DFT results

Q: What does PET-OMat-S (machine-learned potential) give for WOs2Al (space group Fm-3m)?
A: The GH is 62.26 GPa, the E_VRH is 173.7 GPa, the C11 is 308.2 GPa, the C12 is 259.3 GPa, the C44 is 114.1 GPa and the Poisson's ratio from the Hill-averaged bulk and shear moduli is 0.395.

Q: What does PBEsol give for ordered Sc0.5In0.5N (space group P4/mmm)?
A: The GH is 120.9 GPa, the E_VRH is 300.3 GPa, the C11 is 381.5 GPa, the C12 is 82.41 GPa and the C13 is 126.8 GPa.